First-principles data

PBEsol gives HgZnSeTe (P3m1) (under biaxial strain of -3% in the (001) plane) an average volume per atom of 27.2 Å³/atom.

PBEsol predicts that RbCsH₂Te₂ (Pm) has an average volume per atom of 35.5 Å³/atom.

LDA predicts that Ni₄Pt₄FeMn (P2/m) (remark: not the ground state) has a magnetization M of 0.84 μ_B/atom.

r2SCAN gives AlLa₂Si₂ (Immm) a mass density of 5.083 g/cm3, a mean distance to the closest neighbouring atom of 2.781 Å, a lattice parameter a of 4.258 Å, a b of 5.804 Å, a c-axis lattice parameter of 9.543 Å and a mean bond length between the La site and its 15 nearest neighbours of 3.461 Å.

SCAN+rVV10 gives lead(II) sulfide (R3̄m) (using the HgS cell parameters) an electronic density of states near the Fermi level (within about 0.4 eV) of 0.035 states/eV per atom.

PBEsol gives GaIn₅As₆ (C222) a B_0 of 57 GPa.

PET-MAD-S 1.6 (machine-learned potential) predicts that Al₄RuSc₅ (P4/mmm) has a modulus of rigidity (Hill average) of 56.18 GPa, a VRH Young's modulus of 137.9 GPa, an elastic stiffness c11 of 140.6 GPa, an elastic stiffness c12 of 53.44 GPa, an elastic stiffness c13 of 66.29 GPa and an elastic stiffness c33 of 108.7 GPa.

LDA predicts that TiHgCu₂Se₂Te₂ (Fmm2) has an average volume per atom of 24.8 Å³/atom.

DSH predicts that Ca₂SrP₂ (P3̄m1) has a calculated band gap of 2.76 eV.

HSE06 predicts that Ir₂CuCr₃Zr₆ (Cmmm) has an electronic density of states near the Fermi level (within about 0.4 eV) of 0.593 states/eV per atom, a spin polarization near the Fermi level of -35.54 % and a highest spin magnetic moment among all atomic sites of 3.313 μ_B.

rVV10 predicts that Sn₇GeAs₈Se₈ (P2) (at 3 GPa) (remark: without LO-TO splitting) has an ω_max(Γ) of 268 cm⁻¹.

PBEsol predicts that GaGeSb (R3̄m) has a B_0 of 55 GPa.

r2SCAN gives In₂SbP (P4̄m2) a frequency of the lowest Γ-point optical mode (negative values denote imaginary frequencies) of 51.66 cm⁻¹, a directionally averaged lattice thermal conductivity κ_L at room temperature of 14.82 W/m-K, a basal-plane (⊥ c) lattice thermal conductivity at room temperature of 15.78 W/m-K, a c-axis lattice thermal conductivity at room temperature of 12.91 W/m-K and an isotopically pure lattice thermal conductivity κ_pure at room temperature, averaged over x, y and z of 14.89 W/m-K.

HSE12 predicts that Zr₃Y (P4/mmm) has a frequency of the lowest Γ-point optical mode (negative values denote imaginary frequencies) of 76.78 cm⁻¹.

r2SCAN+D4 predicts that ZnLa₂BaTe₅ (I4/mcm) has a heat of formation of -1.61 eV/atom.

r2SCAN gives CdHgZn2S4 (Cm) a calculated band gap of 1.38 eV.

evGW0@r2SCAN predicts that GaIn₃Se₄ (R3m) (under biaxial strain of +1.5% in the (0001) plane) has a calculated band gap of 0.97 eV.

r2SCAN gives Ba₂P (I4₁/amd) a heat of formation of -0.98 eV/atom.

PET-MAD-S 1.6 (machine-learned potential) predicts that Zr₅HfC (Cm) has a heat of formation of -0.27 eV/atom.

PBEsol gives AgCuBaGeS₃Se (P1) an average volume per atom of 23.1 Å³/atom.

PET-MAD-S 1.6 (machine-learned potential) predicts that Ga₂Cu₂ZrY (P6̄m2) has an elastic stiffness c44 of 62.47 GPa, a VRH Poisson's ratio of 0.242, a v_L (polycrystal) of 4.981 km s⁻¹, a polycrystalline transverse sound velocity of 2.905 km s⁻¹ and a Debye temperature from elastic constants of 367.1 K.

PBEsol predicts that RbGeP (R3m) has a heat of formation of -0.26 eV/atom.

PBEsol predicts that K2TaSBr5 (I4mm) (remark: doubtful) has a CBM effective mass of 0.96 m₀.

r2SCAN predicts that Ti3WIn2 (P4/mmm) has a calculated band gap of 0.00 eV.